Q: What does DD-PBE0 on HSE06 geometries give for the H-Sc pair (H$_{\mathrm{i}}$–Sc$_{\mathrm{Al}}$) in AlN (charge 0, spin 1/2, about Cs symmetry, nucleus: N with 4 Al at 1.89 to 1.93 Å and 1 H at 2.09 Å, 2.09 Å from the atom with the most spin, mean of 2 alike) (remark: this charge is never the stable one)?
A: The isotropic ¹⁴N hyperfine coupling a is 12.0 MHz, the axial ¹⁴N hyperfine coupling b (A∥ = a + 2b) is 3.80 MHz, the quadrupole coupling eQVzz/h of ¹⁴N is 0.24 MHz and the net spin on the atom (in its Voronoi cell) is 0.068 electrons.